Simulation summary

Formula & Space group & Theory & Width of the hyperbolic frequency range [eV] & Mean imaginary part of the interband dielectric function from 800 to 2500 nm \\
\hline
W6VNb & Cmmm & r2SCAN & 0.00 & 33 \\